First-principles data

Q: What does r2SCAN meta-GGA give for tetragonal GeS₂ (I4/mcm)?
A: The density is 3.904 g/cm³, the mean distance to the nearest neighbour is 2.334 Å, the lattice constant a is 5.837 Å, the lattice constant c is 6.829 Å and the mean distance from the Ge site to its 8 nearest neighbours is 2.870 Å.
As measured, GeS2 (orthorhombic, Fdd2) has a density of 3.01 g/cm³.

Task: estimate the r2SCAN meta-GGA result for Ni2PtCo (P4/mmm).
Answer: density 12.84 g/cm³, mean distance to the nearest neighbour 2.562 Å, lattice constant a 3.623 Å, lattice constant c 3.660 Å and mean distance from the Co site to its 12 nearest neighbours 2.571 Å

Q: What does r2SCAN meta-GGA give for tetragonal AlInSrSe₄ (P4/nbm)?
A: The density is 4.463 g/cm³, the mean distance to the nearest neighbour is 2.563 Å, the lattice constant a is 7.853 Å, the lattice constant c is 6.580 Å and the mean distance from Se to its 2 nearest neighbours is 2.508 Å.

Task: estimate the r2SCAN meta-GGA result for Pb2Ge2SeTe3 (R-3m).
Answer: density 7.231 g/cm³, mean distance to the nearest neighbour 3.046 Å, lattice constant a 4.338 Å, lattice constant c 43.18 Å and mean distance from the Ge site to its 6 nearest neighbours 2.955 Å

Task: estimate the r²SCAN+rVV10 result for trigonal NiS₂ (P3̄m1).
Answer: density 4.319 g/cm³, mean distance to the nearest neighbour 2.252 Å, lattice constant a 3.345 Å and mean distance from the S site to its 3 nearest neighbours 2.252 Å
Experimentally, NiS2 (vaesite, Pa-3) has a density of 4.47 g/cm³ (from X-ray cell).

Q: What does r2SCAN meta-GGA give for Mo2PtCu (Pmm2)?
A: The density is 12.94 g/cm³, the mean distance to the nearest neighbour is 2.665 Å, the lattice constant a is 2.689 Å, the lattice constant b is 4.408 Å, the lattice constant c is 4.877 Å and the mean distance from the Cu site to its 12 nearest neighbours is 2.729 Å.

Q: What does r2SCAN meta-GGA give for orthorhombic BaSeBr (Immm)?
A: The density is 4.426 g/cm³, the mean distance to the nearest neighbour is 2.993 Å, the lattice constant a is 4.647 Å, the lattice constant b is 6.186 Å, the lattice constant c is 15.46 Å and the mean distance from the Br site to its 4 nearest neighbours is 3.299 Å.

Task: estimate the r2SCAN meta-GGA result for rhombohedral ordered Hg₀.₂Zn₀.₈Se₀.₆Te₀.₄ (R3m).
Answer: density 6.044 g/cm³, mean distance to the nearest neighbour 2.522 Å, lattice constant a 4.187 Å, lattice constant c 51.79 Å and mean distance from the Hg site to its 4 nearest neighbours 2.768 Å